Simulation summary

LaRu6Pd2Ga8 [I4/mmm] by a learned potential, Reuss's bound at 300 K, on a structure that the potential relaxed and DFT didn't -> Reuss bulk modulus at 300 K from a machine-learning interatomic potential 160.6 GPa
Zr3Ru3SiAs2 [P-62m] by DFT-r2SCAN -> magnetization M 0.0 μB/atom
BaAuH [P-6m2] by r²SCAN+rVV10 -> ρ 7.34 g cm⁻³, energy relative to the most stable decomposition products 229 meV per atom, cohesive energy (E_coh) 3.26 eV/atom
K5Ti3O6F5 [P21] by r²SCAN+rVV10 -> ρ 3.34 g cm⁻³, energy relative to the most stable decomposition products 41 meV per atom, cohesive energy (E_coh) 5.29 eV/atom